Q: What does GGA-PBEsol give for PtPdNi2 (space group R-3m)?
A: The calculated bandgap energy is 0.00 eV.

Q: What does r2SCAN meta-GGA give for a thin (001)-oriented layer of FeNi2 (thickness of about 9 Å, with substitution of the outermost Fe by Co)?
A: The density of states N(E) averaged over approximately E_F ± 0.2 eV is 0.739 states/eV per atom, the near-E_F spin polarization is -63.60 % and the maximum site-projected spin moment is 3.110 μ_B.

Q: What does r2SCAN meta-GGA give for the FePt3 (0001) surface (space group P63/mmc) (8.9-Å-thick slab)?
A: The work function φ is 5.37 eV.

Q: What does r2SCAN meta-GGA give for the TiVN (100) surface (space group P4/nmm) (4.5-Å-thick slab)?
A: The ⟨d_NN⟩ is 1.959 Å, the slab thickness d between the centres of the outermost atoms is 2.942 Å and the minimum distance between any two atoms is 1.866 Å.

Q: What does PET-OMat-S (machine-learned potential) give for ordered Hf0.5Zr0.5N (space group Pmmn) (remark: without LO-TO splitting)?
A: The highest-frequency Γ mode without LO–TO splitting is 501 cm-1.

Q: What does PBEsol+D3 give for the (100) surface of K5H3F2 (space group C2/m) (11.1 Å film)?
A: The ionisation energy is 2.49 eV.

Q: What does r2SCAN+D3(BJ)-ATM+SOC give for a two-dimensional structure of TiTe2 (titanium ditelluride) (space group P63mc) (layer count 4)?
A: The cleavage energy is 0.34 J m-2.

Task: estimate the OFR2 result for beta-tungsten diphosphide.
Answer: density of states N(E) averaged over approximately E_F ± 0.4 eV 0.181 states/eV per atom

Q: What does DFT-LDA give for a neutral missing Al atom (14-fold site) in Rh2CoAl3 (space group P4/mmm) (24 atoms/cell)?
A: The density of states N(E) averaged over approximately E_F ± 0.4 eV is 0.292 states/eV per atom, the net spin magnetisation per cell is 0.000 μ_B and the maximum site-projected spin moment is 0.000 μ_B.

Q: What does GGA-PBEsol give for TaNbW2C3 (space group R3m)?
A: The density of states N(E) averaged over approximately E_F ± 0.4 eV is 0.439 states/eV per atom.

Q: What does r2SCAN+D3(BJ)+SOC give for a neutral missing Sb atom (next to 2 Al and 2 Ga) in Ga2AlSb3 (space group Cm) (36-site supercell, all Δμ = 0 relative to the elemental phases) (remark: doubtful: it includes the strain energy of another functional's geometry)?
A: The E_form is 3.56 eV.

Task: estimate the HSE06 hybrid DFT result for a (11-20) film of Mg2Pd3Sb (about 9 Å thick (on the ordered crystal's own axes), with Ca for the outermost Mg).
Answer: work function φ 2.84 eV